triclinic C₅H₁₀N₇NaO₂ [P1̄, No. 2] / r²SCAN+rVV10 / first-neighbor distance r(O–H): 0.98 Å / first-neighbor distance r(C–H): 1.08 Å / closest N–N contact distance: 1.31 Å / first-neighbor distance r(C–N): 1.32 Å / first-neighbor distance r(Na–O): 2.28 Å
CaAu4Al2 [I4/mmm] / DFT (r2SCAN) / closest Al–Al contact distance: 2.72 Å / closest Au–Au contact distance: 2.78 Å / first-neighbor distance r(Ca–Au): 2.88 Å
orthorhombic Ca₅Cr₃O₁₂ [Pnma, No. 62] / r²SCAN+U / first-neighbor distance r(Cr–O): 1.68 Å / first-neighbor distance r(Ca–O): 2.29 Å
monoclinic Cs₂(SH)I [P2₁/m, No. 11] / r²SCAN+rVV10 / first-neighbor distance r(H–S): 1.35 Å / first-neighbor distance r(H–I): 2.94 Å / first-neighbor distance r(Cs–S): 3.62 Å
tetragonal Pr₅GeSi₂ [I4/mcm, No. 140] / DFT (r2SCAN) / closest Si–Si contact distance: 2.54 Å / first-neighbor distance r(Pr–Si): 3.11 Å / first-neighbor distance r(Pr–Ge): 3.27 Å
orthorhombic Sr₂SmCu₂GaO₇ [Ima2, No. 46] / r²SCAN+U / first-neighbor distance r(Ga–O): 1.83 Å / first-neighbor distance r(Cu–O): 1.94 Å / first-neighbor distance r(Sm–O): 2.42 Å / first-neighbor distance r(Sr–O): 2.46 Å
monoclinic Ba₆RhAg₂As [P2₁/c, No. 14] / DFT (r2SCAN) / first-neighbor distance r(Ba–Rh): 3.06 Å / first-neighbor distance r(Ba–As): 3.22 Å / first-neighbor distance r(Ba–Ag): 3.47 Å
HfTiMn2 [P4/mmm] / DFT (r2SCAN) / first-neighbor distance r(Ti–Mn): 2.67 Å / first-neighbor distance r(Hf–Mn): 2.87 Å
monoclinic Tl₂PdF₄ [C2/m, No. 12] / DFT (r2SCAN) / first-neighbor distance r(Pd–F): 1.97 Å / first-neighbor distance r(Tl–F): 2.73 Å
hexagonal MgHf₂Cu₆ [P6/mmm, No. 191] / DFT (r2SCAN) / closest Cu–Cu contact distance: 2.42 Å / first-neighbor distance r(Mg–Cu): 2.82 Å / first-neighbor distance r(Hf–Cu): 2.83 Å
C13H9BrOS [P21] / r²SCAN+rVV10 / first-neighbor distance r(C–H): 1.08 Å / first-neighbor distance r(C–O): 1.24 Å / closest C–C contact distance: 1.35 Å / first-neighbor distance r(C–S): 1.70 Å / first-neighbor distance r(C–Br): 1.90 Å
monoclinic C₁₆H₁₂N₆Pd [P2₁/c, No. 14] / r²SCAN+rVV10 / first-neighbor distance r(C–H): 1.08 Å / closest N–N contact distance: 1.33 Å / first-neighbor distance r(C–N): 1.34 Å / first-neighbor distance r(Pd–N): 2.01 Å